First-principles data

Zr2TiC (P-6m2), B substituting for C, 1 in 8; DFT (PBEsol); substitutional energy: 1.16 eV
In3AlP2Sb2 (Cmm2), Sb-site Sn, 1 in 8; SevenNet-0 (machine-learned potential); substitutional energy: 0.50 eV